Calculated properties

| Crystal | Space group | Theory | Result | measured |
|---|---|---|---|---|
| SnP₂Se₆ | Fdd2 | HSE06 | calculated direct band gap 1.82 eV; calculated Eg^SOC 1.73 eV | - |
| P₂O₅ | Fdd2 | HSE06 | calculated direct band gap 7.68 eV; crystal density 2.56 g/cm3; signed distance to the hull of all other phases (positive above) -224 meV/atom | density 2.72 g/cm³ (O-form, orthorhombic) |
| barium lead sulfide Ba₃PbS₄ | Pm-3m | HSE06 | calculated direct band gap 2.27 eV; crystal density 4.97 g/cm3; signed distance to the hull of all other phases (positive above) 20 meV/atom | - |
| potassium silver sulfide KAg₃S₂ | P-3m1 | HSE06 | calculated direct band gap 3.06 eV; crystal density 3.97 g/cm3 | - |